According to r2SCAN+rVV10, NiAgIn₄ (P4/mmm, No. 123) has an E_f of -0.1 eV per atom.
According to HSE06 hybrid DFT, MnPdNi₂ (P4/mmm, No. 123) (remark: doubtful: it relaxed to a cell whose proportions differ from the given one's by over 8%) has an E_f of -0.4 eV per atom.